Simulation summary

Within TASK, an S vacancy with added F near the interface of amorphous HfO₂ on monolayer WS₂ (1.5 Å into the monolayer WS2 from interface 1) (remark: one site in one model; one charge is only metastable; the same calculation in HSE06 missed its lab check) is found to have an Et − EV (0/-1, ML WS₂) of 1.89 eV.